beta-Si3N4, Y substituting for Si (Y_Si) by DD-RSH-CAM (remark: the carriers may be the host's own; a charge may not be stable; this method missed its lab check) → (3−/1−) thermodynamic transition level above the valence band edge 6.36 eV, (3−/1−) thermodynamic transition level below the conduction band edge 0.51 eV
quartz (SiO2) (space group P3_221), Al–S defect pair (Al_Si–S_O), charge 0, spin 1/2, about C1 symmetry, nucleus: O with 2 Si at 1.62 Å, 3.11 Å from the atom with the most spin by hybrid DFT (HSE06) → l = 1 component of the spin population in the atom's PAW sphere 0.014 electrons
Si–Si bond cleavage in the silicon cluster model SiH3-SiH3 by HF in water, 6 further explicit waters, etchant at 1 mol/L, an alternative to the lowest path found, associative path by PBE0-D3(BJ)/SMD//B3LYP-D4 (remark: this method missed its lab check; rough, as a constrained structure stands in for a saddle) → largest free energy barrier at 25 °C measured from the reactants or any preceding minimum 118.3 kJ/mol
GaAs (F-43m) with Sc on 6.25% of the Ga sites (1.4×10²¹ cm⁻³), periodic array of neutral dopants, at the undoped r2SCAN lattice, site symmetry -43m by DFT (r2SCAN) (remark: not checked against measurements) → mean radius R1 of the first coordination shell of Sc 2.588 angstrom, displacement Δr of Sc relative to the host lattice site 0.00 angstrom, average nearest-neighbor distance of the replaced atom in the undoped crystal 2.454 angstrom